Computed values

Compound & Symmetry & System & Method & Remark & Net magnetic moment [μB per atom] \\
\hline
monoclinic FeS2I & C2/m, no. 12 & +4.5% biaxial strain parallel to (001) & DFT (PBEsol) & - & 0.00 \\
orthorhombic Mn2KH7 & Cmmm, no. 65 & - & DFT (PBEsol) & - & 0.58 \\
orthorhombic Ni5Co4Cu3 & Pmm2, no. 25 & at 20 gigapascals & LAK & - & 0.90 \\
orthorhombic Ni5Co6Ir & Cmmm, no. 65 & ε_[001] = +4.5%, uniaxial & DFT (PBEsol) & doubtful: it relaxed to a cell whose proportions differ from the given one's by over 8% & 1.16 \\
GdCuO2 & R-3m & - & SOGGA11 & - & 1.75 \\
tetragonal IrFeZr2 & P4/mmm, no. 123 & - & r2SCAN meta-GGA & - & 0.31 \\
tetragonal Ni9FeTi2 & P4/mmm, no. 123 & - & SOGGA & - & 0.40 \\
tetragonal ZnAgGd2 & P4/mmm, no. 123 & +2% biaxial strain in (001), no Poisson relaxation & PBEsol+U & - & 3.73 \\
VWSe2Te2 & P-6m2 & - & DFT (PBEsol) & - & 0.16 \\
tetragonal CuNi4Pt3 & I4/mmm, no. 139 & at 5 gigapascals & r2SCAN meta-GGA & - & 0.51 \\
UCoP2 & P4/nmm & - & DFT-LDA & - & 0.27 \\
tetragonal Co4RhRuSc2C2 & I4/mmm, no. 139 & - & r2SCAN meta-GGA & - & 0.43 \\
hexagonal ZnNi6Mn & P-6m2, no. 187 & -3.6% [1-100] uniaxial strain, lateral dimensions fixed & OFR2 & - & 0.76 \\
orthorhombic CrTlO2Cl2 & Pmm2, no. 25 & spin-polarized, FM & SCAN+rVV10 & - & 0.50 \\
CrPt6P & P4/mmm & - & optPBE-vdW & - & 0.48 \\
trigonal Co2FeHf3 & P-3m1, no. 164 & - & r2SCAN meta-GGA & - & 0.35 \\
rhombohedral NbSnVS6 & R3, no. 146 & - & TASK & - & 0.17 \\
cubic RuTi3 & Fm-3m, no. 225 & - & DFT (PBEsol) & - & 0.00 \\
tetragonal Cu4O3 & I41/amd, no. 141 & - & WC & - & 0.10 \\
orthorhombic Ni4PdCo2Pt & Pmmm, no. 47 & ε_[100] = -1%, uniaxial & PBEsol+SOC & - & 0.87 \\
Fe5Ge & P-3m1 & +1% biaxial strain in the (11-20) plane & DFT (PBEsol) & - & 1.68 \\
CoGaGe & P4/nmm & +2.4% biaxial strain in the (001) plane & rSCAN & - & 0.23 \\
trigonal Al3Fe9O2 & P-3m1, no. 164 & - & BEEF-vdW & - & 1.21 \\
rhombohedral InTiF6 & R-3, no. 148 & - & mBEEF & - & 0.12 \\